| formula | space group | case | functional | energy difference ΔE with respect to the unstrained lattice [meV/atom] | mean in-plane stress σ∥ (positive = tensile) [GPa] |
|---|---|---|---|---|---|
| ordered AlP0.25As0.75 | R3m | under biaxial strain of +2% in the (0001) plane | r²SCAN | 9.656 | 3.383 |